Si(100)-(2×1), with one Cl on each dimer atom, etch step (*Si)2(*SiCl)SnCl + HCl(g) → (*Si)(*SiCl)SnCl2 + *SiH (HCl breaking the Sn-Si back bond; Sn in place of the reacting Si atom), 1.18 nm² cell by r2SCAN+rVV10 → Sn-Cl distance at the transition state (a bond that the reaction forms) 2.66 Å, Si-H distance at the transition state (a bond that the reaction forms) 1.77 Å, chlorine–hydrogen separation in the transition state for the bond that breaks 1.56 Å, tin–silicon separation in the transition state for the bond that breaks 2.93 Å, ν_imag(TS) (lower bound) 711 cm^-1